Calculated properties

| formula | space group | case | method | remark | result |
|---|---|---|---|---|---|
| CaRuNiGa2(100) surface | I-4m2 | 8.3 Å thin film | r2SCAN | - | workfunction 3.96 eV |
| La2ZnSi(010) surface | P2_1/m | 4.1 Å thin film | vdW-DF3-opt1 | doubtful: it includes the strain energy of another functional's geometry | E_surf 1.06 J/m2 |
| BaSrCo4O6 | C2/m | - | r2SCAN | doubtful: the cell and its end members may not have kept one structure | energy of mixing ΔE_mix (reference states: SrCo2O3 and BaCo2O3, both in space group Cmmm) 4.663 meV atom⁻¹ |
| V3Mo5N8 | P-6m2 | - | v2-sregTM | - | average DOS within approximately ±0.4 eV of the Fermi level 0.422 states/eV per atom |
| Cd2SnGePSb3 | P1 | - | PET-OMAD-S (machine-learned potential) | - | shear modulus (VRH average) 20.21 GPa; aggregate Young's modulus Y (VRH) 53.19 GPa; maximum zone-centre phonon frequency ω_max of the modelled cell 324.6 cm⁻¹; energy of mixing ΔE_mix (reference states: Cd2Sn2PSb3 and Cd2Ge2PSb3, both in space group C2) 1.867 meV atom⁻¹; Poisson's ratio from the Hill-averaged bulk and shear moduli 0.316; polycrystalline longitudinal sound velocity 3.656 km s⁻¹ |
| K3F2Br(010) surface | Immm | 13.1 Å thin film | rev-vdW-DF2 | - | electron affinity χ 1.70 eV |
| Ta2BP | P6_3/mmc | neutral P vacancy, 32-site supercell | r2SCAN | - | average DOS within approximately ±0.4 eV of the Fermi level 0.264 states/eV per atom |
| HgZnTe2 | C222 | neutral Te-on-Zn antisite defect (site 2 of 2), 24-site supercell | r2SCAN | - | average nearest-neighbor outward relaxation at the defect site 0.256 Å; largest displacement of a host atom 0.980 Å |
| In3N2P | P1 | Ge incorporated on the N sublattice (site 3 of 4), 1 in every 8 substituted | WC | doubtful: it includes the strain energy of another functional's geometry | substitutional energy 1.03 eV |
| La2Ag3Zn4In | P-4m2 | - | HISS | - | average DOS within approximately ±0.4 eV of the Fermi level 0.558 states/eV per atom |
| AgTeSe4 | P2/c | (010) surface, 7.9 Å film | PBEsol | - | average nearest-neighbor distance 2.473 Å; slab thickness between the outermost nuclei 6.777 Å; smallest interatomic separation 2.308 Å |
| PdPt3Ge2 | Pmc21 | (110) surface, 9.9 Å film | HISS | - | workfunction 4.92 eV |